DFT results

1. Y$_{3}$Pt$_{2}$ (P$\bar{3}$m1): r2SCAN plasma frequency 3.84 eV, rms Fermi velocity 5.59 ×10⁵ m/s, resistivity times mean free path 19.1 ×10⁻¹⁶ Ω m², lowest plasma frequency 3.78 eV, highest plasma frequency 3.96 eV, resistivity times mean free path along best axis 18.3 ×10⁻¹⁶ Ω m²
2. BaSr$_{2}$Pd (Cmcm): r2SCAN+rVV10 plasma frequency 1.85 eV, rms Fermi velocity 3.29 ×10⁵ m/s, resistivity times mean free path 50.7 ×10⁻¹⁶ Ω m², lowest plasma frequency 1.73 eV, highest plasma frequency 1.97 eV, resistivity times mean free path along best axis 44.8 ×10⁻¹⁶ Ω m²
3. YIrCu (Imma): r2SCAN plasma frequency 3.83 eV, rms Fermi velocity 4.50 ×10⁵ m/s, resistivity times mean free path 15.7 ×10⁻¹⁶ Ω m², lowest plasma frequency 3.64 eV, highest plasma frequency 4.04 eV, resistivity times mean free path along best axis 14.0 ×10⁻¹⁶ Ω m²
4. NbVW$_{6}$ (Cmmm): r2SCAN plasma frequency 6.34 eV, rms Fermi velocity 8.08 ×10⁵ m/s, resistivity times mean free path 10.7 ×10⁻¹⁶ Ω m², lowest plasma frequency 6.05 eV, highest plasma frequency 6.62 eV, resistivity times mean free path along best axis 9.92 ×10⁻¹⁶ Ω m²
5. La$_{4}$Sn$_{2}$Bi (I$\bar{4}$2d): r2SCAN plasma frequency 1.43 eV, rms Fermi velocity 1.85 ×10⁵ m/s, resistivity times mean free path 49.0 ×10⁻¹⁶ Ω m², lowest plasma frequency 1.35 eV, highest plasma frequency 1.56 eV, resistivity times mean free path along best axis 42.4 ×10⁻¹⁶ Ω m²
6. La$_{2}$NiPtC (P4/mmm): r2SCAN plasma frequency 4.13 eV, rms Fermi velocity 5.29 ×10⁵ m/s, resistivity times mean free path 16.2 ×10⁻¹⁶ Ω m², lowest plasma frequency 3.57 eV, highest plasma frequency 5.05 eV, resistivity times mean free path along best axis 10.3 ×10⁻¹⁶ Ω m²
7. Ni$_{8}$Ga$_{2}$Sb (C2/m): r2SCAN plasma frequency 4.20 eV, rms Fermi velocity 3.09 ×10⁵ m/s, resistivity times mean free path 9.58 ×10⁻¹⁶ Ω m², lowest plasma frequency 3.98 eV, highest plasma frequency 4.50 eV, resistivity times mean free path along best axis 8.66 ×10⁻¹⁶ Ω m²
8. Ba$_{8}$Au$_{2}$S (C2/m): r2SCAN plasma frequency 1.47 eV, rms Fermi velocity 2.52 ×10⁵ m/s, resistivity times mean free path 61.7 ×10⁻¹⁶ Ω m², lowest plasma frequency 1.11 eV, highest plasma frequency 1.96 eV, resistivity times mean free path along best axis 36.0 ×10⁻¹⁶ Ω m²